Calculated properties

compound	space group	system	functional	remark	result
glassy Ga₂O₃	-	O atom (bonded to 3 Ga; 3.74 Å from the defect) at an O vacancy with one H 3.0 Å away (charge -1; as H on metal; the missing O was bonded to 3 Ga; the metals nearest to the vacant site are Ga at 1.5 Å, Ga at 1.8 Å, Ga at 2.3 Å, Ga at 3.2 Å and Ga at 3.5 Å)	LAK on r²SCAN geometries	such values missed their lab check; a learned potential made the glass; metals trap two of the electrons	¹⁷O C_Q 4.86 MHz
ferroelectric orthorhombic HfO₂	-	tantalum–yttrium defect pair (Ta_Hf–Y_Hf), charge +1, spin 1/2, about C1 symmetry, nucleus: Ta with 7 O at 1.92 to 2.25 Å, part of the defect, 4.84 Å from the atom with the most spin	PBEsol on HSE06 geometries	transition-metal guests' couplings missed their lab check; the PAW potential made test molecules' isotropic parts too large; the electron may be partly the host's own; the isotropic part lacks core polarization	isotropic part a_iso of the ¹⁸¹Ta hyperfine tensor 0.62 MHz
(2×1)-reconstructed Si(100) surface with each dimer atom capped by a single H	-	etch step (*Si)2(*SiH)Si(NH2) + HCl(g) → (*Si)2SiCl(NH2) + *SiH2 (HCl breaking the Si-Si dimer bond), 1.18 nm² cell	r²SCAN+rVV10	-	zero-point energy difference, transition state minus isolated reactants -0.01 eV; ΔZPE of reaction, from isolated reactants to product 0.09 eV
amorphous SiO₂ with fluorine, reconstructed	-	one impact of a neutral 25 eV Kr atom, incident along the normal, aimed at a point 0.1 Å from the highest Si atom, on a line that passes 0.89 Å from F 0.8 Å above the top and 0.10 Å from Si 0.4 Å below the top, slab at 0 K, depths below the host's highest atom, negative above it	r²SCAN molecular dynamics	the total energy wasn't well conserved; one trajectory, not a mean; a learned potential made the glass	PE gain (t = 57.6 fs) 12.80 eV; PE gain (t = 97.9 fs) 14.40 eV; PE gain (t = 139.5 fs) 15.82 eV; PE gain (t = 179.7 fs) 15.21 eV; PE gain (t = 263.7 fs) 12.86 eV; PE gain (t = 305.7 fs) 12.67 eV
perovskite SrHfO3 with 1 Zn for Hf and 2 La for Sr in 8 formula units	-	lowest arrangement found, stress-free, space group P1, pseudocubic axes a ≤ b ≤ c	GGA-PBEsol	not checked against measurements; includes local shifts around the defects	average polar displacement of Hf along a 0.004 Å; mean polar displacement Δ_Hf along b 0.010 Å; average polar displacement of Hf along c 0.011 Å; point-charge polarization with formal ionic charges 4.7 μC/cm²
RhAl	Pm-3m	Ir on Al's site	RPBE on r²SCAN geometries	not checked against measurements	solution energy of Ir relative to bulk Ir and bulk Al 3.03 eV
O₄SiZr	I4₁/amd	phosphorus–vacancy defect pair (P_Si–v_O), charge 0, spin 1/2, about Cs symmetry, nucleus: Zr with 7 O at 2.12 to 2.28 Å, 3.67 Å from the atom with the most spin	HSE	not checked against measurements	⁹¹Zr quadrupole coupling constant CQ -48.6 MHz; EFG asymmetry (Vxx − Vyy)/Vzz 0.01
adsorbed O atom on CO-precovered Ir(111), CO precoverage 3.9 × 10¹⁴ cm⁻²	-	1.03 nm² cell	optB88-vdW//rev-vdW-DF2	the same calculation in rev-vdW-DF2 missed its lab check on clean surfaces	E_f (vs. H₂O(g), H₂(g)) 0.41 eV; adsorption energy penalty vs. the clean surface (positive = weaker binding) 0.01 eV
amorphous InGaZnO4 with 6.9 OH per nm²	-	band of the Si-N stretch of N bonded to two C and Si (mixed with the symmetric N-C stretch of CH3 bonded to N; one mode per cell) at the reacting site before the step O-H* + O-SiMe2(NMe2)* → (O)2SiMe2* + HNMe2 (earlier: SiMe2(NMe2)2 binds at O-H and loses NMe2 as HNMe2), 1.2 nm² cell	GGA-PBEsol	one small patch, and a learned potential made the glass	mean length of the bonds involved in the stretch 1.806 Å
borophosphosilicate glass with three B and two P to 14 Si (modelled as Si28B6P4O75)	-	reaction Si-O + HCl → Si-Cl + H-O of one molecule with one Si-O bond, at one 1.6 Å bond picked for a low product, with the attacked Si bonded to 4 O, and the leaving O to 1 B and 1 Si at an angle of 140° to the bond, at the transition state	r²SCAN+rVV10	the glass is a bond-switching model	Si···O separation of the attacked centre and the leaving atom 1.87 Å; distance between the attacked Si and the Cl of the molecule 2.46 Å; separation of the migrating hydrogen from the molecule-derived chlorine 1.88 Å; O···H distance (leaving atom to transferred atom) 1.01 Å
amorphous indium-gallium oxide (1:1 In:Ga)	-	Ga atom (bonded to 4 O at 1.81 to 1.86 Å), defect-free, quenched sample 6	HSE06 on r²SCAN geometries	such values missed their lab check; a learned potential made the glass	⁷¹Ga QCC (C_Q) 15.8 MHz
wurtzite AlN	P63mc	Os on Al's site, net spin 1 μB at charge +2 and 0 μB at charge +1	r²SCAN	this method missed its lab check	(+2/+1) defect level above the top of the valence band 0.96 eV; (+2/+1) defect level below the bottom of the conduction band 3.95 eV
the gas-phase ligand exchange TiF4 + BBr3 → TiBrF3 + BBr2F	-	-	transition-state theory with Eckart tunneling on ωB97M-V//ωB97X-D3(BJ)	not checked against measurements	log10 of the high-pressure-limit rate constant (cm³ molecule⁻¹ s⁻¹) at 100 °C -16.1; log10 of the high-pressure-limit rate constant (cm³ molecule⁻¹ s⁻¹) at 200 °C -15.6; log10 of the high-pressure-limit rate constant (cm³ molecule⁻¹ s⁻¹) at 300 °C -15.2; log10 of the high-pressure-limit rate constant (cm³ molecule⁻¹ s⁻¹) at 400 °C -14.9
an O vacancy holding one H in amorphous In-Si-Zn oxide (In:Si:Zn = 3:1:2)	-	charge -1, with H bonded to Zn at 1.77 Å, In at 2.06 Å, In at 2.11 Å, and 2.52 Å from the nearest O	r²SCAN	a learned potential made the glass; this method's wavenumbers just missed their lab check	highest-frequency H vibrational mode (harmonic) 1339 cm⁻¹; QTAIM charge of H -0.48 e
amorphous gallium-zinc oxide (2:1 Ga:Zn)	-	O atom (bonded to 1 Ga and 3 Zn; to 1 Ga and 2 Zn without the defect; 3.58 Å from the defect) at an O vacancy (charge +2; the missing O was bonded to 2 Ga and 1 Zn; nearest metals Ga at 2.3 Å, Zn at 2.3 Å, Ga at 2.4 Å, Ga at 3.1 Å and Ga at 3.4 Å)	r²SCAN	not checked against measurements; a learned potential made the glass; without the cell's charged background, about 0.2 eV higher per unit of positive charge; with the core hole its sign may differ	initial-state O 1s binding energy relative to the average for oxygen in the defect-free film 0.09 eV; O 1s BE shift (initial state only, same atom, defective minus pristine) 0.15 eV
KO₃Ta	Pm3̄m	cubic perovskite structure, in shear on (001) along [110], other stresses relaxed	RPBE	past the first instability in r2SCAN	τ_true at shear strain γ = 28% 27.8 GPa; τ_true at shear strain γ = 31.5% 30.7 GPa; τ_true at shear strain γ = 35% 32.8 GPa; τ_true at shear strain γ = 38.5% 33.9 GPa; τ_true at shear strain γ = 42% 33.7 GPa; τ_true at shear strain γ = 45.5% 32.4 GPa